Computed values

| compound | system | functional | remark | result |
|---|---|---|---|---|
| decomposition of surface-bound CF3C(O)CC(CF)O to surface-bound CF2C(O)CC(CF)O and fluorine adatom on Cu(111) | - | RPBE//rev-vdW-DF2 | not checked against measurements | reaction energy at infinite separation of the adsorbed species 0.67 eV |
| strained Si0.5Ge0.5(001)-(2×1):H, lattice-matched in plane to Si (−2.0%), with the reaction site excluded from the H coverage | reaction Ge2H6(g) → GeH3* + GeH3* (dissociative adsorption; GeH3 goes to the Si atom and GeH3 to the Ge atom) at the two atoms of one dimer (bare Si and bare Ge), 2.36 nm² surface cell | rev-vdW-DF2//r2SCAN+rVV10 | r2SCAN+rVV10 missed its lab check on barriers; a lower path may exist; one random arrangement of the alloy | E_a (relative to the adsorbed state) 0.82 eV; apparent activation energy (TS relative to the separated reactants) 0.24 eV; energetic span of the reaction path (largest rise from any state to a later one) 0.82 eV |